N_O in m-ZrO₂ (3-fold Zr-coordinated O site, mean distance 2.09 Å, total magnetic moment 1 μB for q = +2 and 0 μB for q = +1, metastable configuration for q = +1) was studied in r²SCAN (remark: it has rearranged away from the named sites; one charge is never the lowest (negative U); such energies were too low in their lab check), where its vertical emission energy if radiative (electron capture at charge +2) equals 1.55 eV.
Within GGA-PBEsol, interfacial Ge at coincident Ru(0001)/low-quartz SiO₂(0001) (O-terminated) (1 solute per 0.82 nm², 13:4 surface unit cell match, twist angle 13.9°, SiO₂ strain -0.9% and -0.9%) (remark: not checked against measurements; an idealized interface, with no sites tried inside the SiO2) is found to have a segregation energy from a substitutional site in bulk Ru (negative if bound) (most stable site) of -1.19 eV.
One Ar atom in CaMgSi₂O₆ glass (at one cell's bottleneck, in a ring of 1 Ca, 2 Mg, 3 Si and 6 O atoms, centred 1.53 Å from the nearest atom of the undisturbed glass, closest contact Ar to O 2.50 Å) was studied in r²SCAN+rVV10 (remark: not checked against measurements; a learned potential made the glass; bonds of the glass change), where its barrier to permeation (highest point of the easiest path through the glass, relative to the free gas) equals 3.38 eV, its barrier to diffusion (highest point of the easiest path through the glass, relative to the lowest site) equals 2.73 eV and its zero-point correction to the barrier to permeation equals 0.03 eV.
Gd on Pb's site in Pb2ZrTiO6 in R3m (on the 3a site with 9 O neighbours at a mean 2.77 Å, with the pure elements as reservoirs) was studied in r²SCAN with HSE06 band edges (remark: the guest's 4f shell is frozen; not checked against measurements), where its formation energy with Fermi level in mid gap equals -5.57 eV and its most stable charge with Fermi level in mid gap equals 1 e.
the reaction of water with Si(SiH₃)₃-F (a cluster model for silicon previously etched with a halogen) that breaks the Si-F bond in aqueous solution (associative pathway in pure water, 2 extra explicit H2O) was studied in LC-ωPBE-D3(BJ)/SMD//B3LYP-D4 (remark: this method missed its lab check), where its Gibbs energy barrier at 25 °C (largest rise from the reactants or any minimum reached first) equals 83.2 kJ/mol and its log10 of the Eyring rate per bond in s⁻¹ (25 °C, in pure water) equals -1.8.
Within ωB97M-V//ωB97X-D3(BJ), the ligand-exchange reaction (cod)PtH(CH₃) + SiH₄ → (cod)PtH₂ + SiH₃CH₃ in the gas phase (cod: 1,5-cyclooctadiene) is found to have a Eckart tunneling factor at the highest transition state (100 °C) of 1.1, a Eckart tunneling factor at the highest transition state (200 °C) of 1, a Eckart tunneling factor at the highest transition state (300 °C) of 1 and a Eckart tunneling factor at the highest transition state (400 °C) of 1.
Within rev-vdW-DF2, Co(iPr-dad)2 adsorbed on Co/Si-terminated CoSi(100) precovered with 3.8 I per nm² (1.56 nm² cell, iPr-dad: 1,4-diisopropyl-1,4-diazabutadiene) (remark: this method missed its lab check on clean surfaces; the search may have missed a lower arrangement of the layer; it binds differently on the clean surface) is found to have a change in adsorption energy from the clean surface (positive if weaker) of -0.17 eV.
a reaction intermediate of NbI₅ + Al(CH₃)₂Cl → NbClI₄ + Al(CH₃)₂I (ligand exchange, gas phase) (S = 0, new bonds formed and old bonds not yet broken) was studied in ωB97X-D3(BJ), where its Al-I distance (bond that the reaction forms) equals 2.64 Å and its Al-I Mayer bond order (bond that the reaction forms) equals 0.55.
An In atom (bonded to 5 O; 3.09 Å from the defect) at an O vacancy with one H 2.8 Å away (charge -1; as H on metal; the missing O was bonded to 4 In; the metals nearest to the vacant site are In at 1.8 Å, In at 2.1 Å, In at 2.1 Å, In at 2.6 Å and In at 3.7 Å) in amorphous In2O3 was studied in r²SCAN (remark: such values missed their lab check, which had only other elements; a learned potential made the glass; it may ionize in a larger cell; metals trap two of the electrons, and in HSE06 such forms are almost never as stable as charge +1), where its quadrupole coupling C_Q of ¹¹⁵In equals 349 MHz and its field-gradient asymmetry η equals 0.42.
heavily carbon-doped GaSb (F-43m, 1.1×10²¹ dopant atoms/cm³ on 6.25% of the antimony sites) (neutral dopants in a periodic supercell, lattice constants fixed at the undoped r2SCAN+rVV10 values, without SOC) was studied in LAK on r²SCAN geometries (remark: not checked against measurements), where its Fermi level below the valence band edge (undoped host with as many holes in jellium) equals 0.387 eV.
An O atom (bonded to 3 Ga; 2.43 Å from the defect) at an O vacancy holding two H (charge 0; as two H on metals; the missing O was bonded to 3 Ga; nearest metals Ga at 1.7 Å, Ga at 1.9 Å, Ga at 2.3 Å, Ga at 3.3 Å and Ga at 3.4 Å) in a-Ga-Zn-O (cation ratio Ga:Zn = 5:1) was studied in r²SCAN (remark: not checked against measurements; a learned potential made the glass; with the core hole its sign may differ), where its initial-state O 1s binding-energy shift (relative to its element's mean in the defect-free film) equals 0.83 eV and its initial-state O 1s binding-energy shift (relative to the same atom without the defect) equals -0.01 eV.
Ru(CO)₅(ads) → Ru(CO)₄(ads) + CO(ads) on RuAl(100) (Al termination, Ru precoverage 22.3 nm⁻²) (slab cell with a surface area of 1.61 nm²) was studied in harmonic transition-state theory on optB88-vdW//rev-vdW-DF2 (remark: the same calculation in rev-vdW-DF2 missed its lab check on clean surfaces' barriers; the program warned about an electronic state; an adsorbed state may be short-lived; it may split as it lands; the search may have missed a lower arrangement of the layer; no saddle was found on the path; may be too fast, as any rise to the separated fragments isn't counted), where its log10 of the forward rate constant in s⁻¹ (200 °C) equals 11.5, its log10 of the forward rate constant in s⁻¹ (300 °C) equals 11.8 and its log10 of the forward rate constant in s⁻¹ (400 °C) equals 12.0.
Within B3LYP-D4/C-PCM with no outer waters, aqueous [V(NH3)(H2O)5]²⁺ (octahedral, quartet) is found to have a highest harmonic wavenumber of 3825 cm-1.
Within BEEF-vdW on rev-vdW-DF2 geometries, an ordered monolayer of the alcohol C10H5F17O (R-OH → RO* + ½ H2, R = 1H,1H,2H,2H-perfluorodecyl) on bare Al(111) surface (remark: not checked against measurements; a thicker slab binds a little more weakly; a small difference, which magnifies errors) is found to have a reaction energy per added molecule (on going from 2.42 to 2.90 per nm², negative if favourable) of -1.0 eV and a reaction energy per added molecule (on going from 2.90 to 3.63 per nm², negative if favourable) of -1.8 eV.
A Ga atom (bonded to 5 O; 3.87 Å from the defect) at an O vacancy holding one H (charge -1; as H on metal; the missing O was bonded to 2 Ga and 1 Zn; nearest metals Ga at 1.6 Å, Zn at 1.8 Å, Ga at 3.1 Å, Zn at 3.4 Å and Ga at 3.5 Å) in a-Ga-Zn-O (cation ratio Ga:Zn = 2:1) was studied in HSE06 on r²SCAN geometries (remark: such values missed their lab check; a learned potential made the glass; metals trap two of the electrons), where its quadrupole coupling C_Q of ⁷¹Ga equals -13.6 MHz.
an O vacancy with 2 N in place of 2 O beside it near the interface of amorphous Al2O3 on amorphous InGaZnO4 (6.4 Å into the amorphous InGaZnO4 from interface 1) was studied in HSE (remark: one site in one model; includes a wider rearrangement of the stack; an unsure charge correction; this method missed its lab check), where its transition level above valence band of amorphous InGaZnO4 (+5/+4) equals 1.31 eV.